First-principles data

With G0W0 from r2SCAN (with r2SCAN's spin-orbit coupling added), we obtain for CdAl4As2Se4 (space group C222) a computed least direct gap by G0W0 with spin-orbit coupling of 2.80 eV and a computed excess of the least direct gap over the band gap by G0W0 with spin-orbit coupling of 0.00 eV.
With G0W0 from r2SCAN, we obtain for CaO (calcium oxide) (space group P63/mmc) a computed least direct gap by G0W0 with spin-orbit coupling of 5.26 eV and a computed excess of the least direct gap over the band gap by G0W0 with spin-orbit coupling of 0.00 eV.
Calculations on Nb2TeSe3I4 (space group P-1) with G0W0 from r2SCAN (with r2SCAN's spin-orbit coupling added) yield a computed least direct gap by G0W0 with spin-orbit coupling of 1.34 eV and a computed excess of the least direct gap over the band gap by G0W0 with spin-orbit coupling of 0.04 eV.
Calculations on Bi12SnO20 (space group I23) with G0W0 from r2SCAN (with r2SCAN's spin-orbit coupling added) yield a computed least direct gap by G0W0 with spin-orbit coupling of 3.77 eV and a computed excess of the least direct gap over the band gap by G0W0 with spin-orbit coupling of 0.33 eV.
With G0W0 from r2SCAN (with r2SCAN's spin-orbit coupling added), we obtain for Ba2BeAl2Si3O12 (space group R3) a computed least direct gap by G0W0 with spin-orbit coupling of 7.53 eV and a computed excess of the least direct gap over the band gap by G0W0 with spin-orbit coupling of 0.05 eV.
With G0W0 from r2SCAN (with r2SCAN's spin-orbit coupling added), we obtain for Ca7Cd4Sb4Te5 (space group P-3m1) a computed least direct gap by G0W0 with spin-orbit coupling of 1.45 eV and a computed excess of the least direct gap over the band gap by G0W0 with spin-orbit coupling of 0.00 eV.
Calculations on AgZn2AlSe4 (space group I-42m) with G0W0 from r2SCAN (with r2SCAN's spin-orbit coupling added) yield a computed least direct gap by G0W0 with spin-orbit coupling of 2.44 eV and a computed excess of the least direct gap over the band gap by G0W0 with spin-orbit coupling of 0.00 eV.
Calculations on RbBaBiTeO6 (space group F-43m) with G0W0 from r2SCAN (with r2SCAN's spin-orbit coupling added) yield a computed least direct gap by G0W0 with spin-orbit coupling of 4.02 eV and a computed excess of the least direct gap over the band gap by G0W0 with spin-orbit coupling of 1.26 eV.
Calculations on In3SbSe3 (space group Pm) with G0W0 from r2SCAN (with r2SCAN's spin-orbit coupling added) yield a computed least direct gap by G0W0 with spin-orbit coupling of 1.19 eV and a computed excess of the least direct gap over the band gap by G0W0 with spin-orbit coupling of 0.00 eV.
Calculations on W(N3)6 (tungsten hexaazide) (space group P-3) with G0W0 from r2SCAN (with r2SCAN's spin-orbit coupling added) yield a computed least direct gap by G0W0 with spin-orbit coupling of 3.50 eV and a computed excess of the least direct gap over the band gap by G0W0 with spin-orbit coupling of 0.02 eV.
With G0W0 from r2SCAN (with r2SCAN's spin-orbit coupling added), we obtain for SrBiTaO4F2 (space group Pc) a computed least direct gap by G0W0 with spin-orbit coupling of 5.55 eV and a computed excess of the least direct gap over the band gap by G0W0 with spin-orbit coupling of 0.09 eV.
With G0W0 from r2SCAN (with r2SCAN's spin-orbit coupling added), we obtain for In5O5(OH)Cl4 (space group P21/m) a computed least direct gap by G0W0 with spin-orbit coupling of 4.09 eV and a computed excess of the least direct gap over the band gap by G0W0 with spin-orbit coupling of 0.35 eV.
Calculations on w-BN (space group P63mc) with G0W0 from r2SCAN yield a computed least direct gap by G0W0 with spin-orbit coupling of 10.82 eV and a computed excess of the least direct gap over the band gap by G0W0 with spin-orbit coupling of 3.44 eV.
With G0W0 from r2SCAN (with r2SCAN's spin-orbit coupling added), we obtain for Zn2BeTe3 (space group Cmc21) a computed least direct gap by G0W0 with spin-orbit coupling of 2.78 eV and a computed excess of the least direct gap over the band gap by G0W0 with spin-orbit coupling of 0.00 eV.
Calculations on GaAlSi2C2N2 (space group Pm) with G0W0 from r2SCAN (with r2SCAN's spin-orbit coupling added) yield a computed least direct gap by G0W0 with spin-orbit coupling of 4.63 eV and a computed excess of the least direct gap over the band gap by G0W0 with spin-orbit coupling of 0.46 eV.
Calculations on zinc-blende beryllium telluride with G0W0 from r2SCAN (with r2SCAN's spin-orbit coupling added) yield a computed least direct gap by G0W0 with spin-orbit coupling of 4.74 eV and a computed excess of the least direct gap over the band gap by G0W0 with spin-orbit coupling of 1.80 eV.
Calculations on RbK2BiSe3 (space group P213) with G0W0 from r2SCAN (with r2SCAN's spin-orbit coupling added) yield a computed least direct gap by G0W0 with spin-orbit coupling of 3.42 eV and a computed excess of the least direct gap over the band gap by G0W0 with spin-orbit coupling of 0.04 eV.
Calculations on Ag4(SO4)Te (space group P213) with G0W0 from r2SCAN (with r2SCAN's spin-orbit coupling added) yield a computed least direct gap by G0W0 with spin-orbit coupling of 1.93 eV and a computed excess of the least direct gap over the band gap by G0W0 with spin-orbit coupling of 0.04 eV.
Calculations on Ba4ZrAs4 (space group P42/nmc) with G0W0 from r2SCAN (with r2SCAN's spin-orbit coupling added) yield a computed least direct gap by G0W0 with spin-orbit coupling of 1.62 eV and a computed excess of the least direct gap over the band gap by G0W0 with spin-orbit coupling of 0.02 eV.
Calculations on K2PbSnI2Cl4 (space group P21/c) with G0W0 from r2SCAN (with r2SCAN's spin-orbit coupling added) yield a computed least direct gap by G0W0 with spin-orbit coupling of 2.73 eV and a computed excess of the least direct gap over the band gap by G0W0 with spin-orbit coupling of 0.00 eV.
With G0W0 from r2SCAN (with r2SCAN's spin-orbit coupling added), we obtain for BeGaAsTe (space group R3m) a computed least direct gap by G0W0 with spin-orbit coupling of 1.79 eV and a computed excess of the least direct gap over the band gap by G0W0 with spin-orbit coupling of 0.00 eV.
Calculations on BaAgPoF (space group P4/nmm) with G0W0 from r2SCAN (with r2SCAN's spin-orbit coupling added) yield a computed least direct gap by G0W0 with spin-orbit coupling of 1.38 eV and a computed excess of the least direct gap over the band gap by G0W0 with spin-orbit coupling of 0.00 eV.
With G0W0 from r2SCAN (with r2SCAN's spin-orbit coupling added), we obtain for BaSr2Ca2Si2N6 (space group C2/c) a computed least direct gap by G0W0 with spin-orbit coupling of 3.26 eV and a computed excess of the least direct gap over the band gap by G0W0 with spin-orbit coupling of 0.15 eV.
With G0W0 from r2SCAN (with r2SCAN's spin-orbit coupling added), we obtain for BaPbAl4O8 (space group Pmn21) a computed least direct gap by G0W0 with spin-orbit coupling of 6.39 eV and a computed excess of the least direct gap over the band gap by G0W0 with spin-orbit coupling of 0.10 eV.
Calculations on CdZnGe2P4 (space group I-4) with G0W0 from r2SCAN (with r2SCAN's spin-orbit coupling added) yield a computed least direct gap by G0W0 with spin-orbit coupling of 1.88 eV and a computed excess of the least direct gap over the band gap by G0W0 with spin-orbit coupling of 0.01 eV.
Calculations on Pb4TeBr6 (space group Imm2) with G0W0 from r2SCAN (with r2SCAN's spin-orbit coupling added) yield a computed least direct gap by G0W0 with spin-orbit coupling of 2.04 eV and a computed excess of the least direct gap over the band gap by G0W0 with spin-orbit coupling of 0.15 eV.
Calculations on Bi3SbS6 (space group Pm) with G0W0 from r2SCAN (with r2SCAN's spin-orbit coupling added) yield a computed least direct gap by G0W0 with spin-orbit coupling of 1.40 eV and a computed excess of the least direct gap over the band gap by G0W0 with spin-orbit coupling of 0.16 eV.
Calculations on Ba3SnSe3S (space group R3m) with G0W0 from r2SCAN (with r2SCAN's spin-orbit coupling added) yield a computed least direct gap by G0W0 with spin-orbit coupling of 2.14 eV and a computed excess of the least direct gap over the band gap by G0W0 with spin-orbit coupling of 0.00 eV.
Calculations on Mg2SnTe2I2 (space group R-3m) with G0W0 from r2SCAN (with r2SCAN's spin-orbit coupling added) yield a computed least direct gap by G0W0 with spin-orbit coupling of 2.16 eV and a computed excess of the least direct gap over the band gap by G0W0 with spin-orbit coupling of 0.74 eV.
Calculations on KTiON (space group Pca21) with G0W0 from r2SCAN yield a computed least direct gap by G0W0 with spin-orbit coupling of 4.38 eV and a computed excess of the least direct gap over the band gap by G0W0 with spin-orbit coupling of 0.08 eV.
With G0W0 from r2SCAN (with r2SCAN's spin-orbit coupling added), we obtain for La2OS2 (space group R-3m) a computed least direct gap by G0W0 with spin-orbit coupling of 4.37 eV and a computed excess of the least direct gap over the band gap by G0W0 with spin-orbit coupling of 0.00 eV.
Calculations on Li6LaSb3 (space group R-3m) with G0W0 from r2SCAN (with r2SCAN's spin-orbit coupling added) yield a computed least direct gap by G0W0 with spin-orbit coupling of 1.28 eV and a computed excess of the least direct gap over the band gap by G0W0 with spin-orbit coupling of 0.77 eV.